{"formula": "cubic Ti8V3CrIr4", "sg": "Pm-3m", "xc": "SOGGA11", "remark": "doubtful: it includes the strain energy of another functional's geometry", "enthalpy of mixing ΔH_mix from the Fm-3m end members Ti2CrIr and Ti2VIr [meV per atom]": 0.912}